Task: estimate the HSE06 hybrid DFT result for Sn5Ge4Si (R3m).
Answer: enthalpy of formation 0.13 eV atom⁻¹

Q: What does r2SCAN+D3(BJ) give for InSb3SSe5 (No. 8)?
A: The enthalpy of formation is -0.39 eV atom⁻¹.